Calculated properties

C7H4Cl2O in P21 | DSH | calculated band gap: 5.26 eV
Ti3Co3Al2 in R32, in the Mo3Co3Al2 lattice | HSE06 hybrid DFT | calculated band gap: 0.00 eV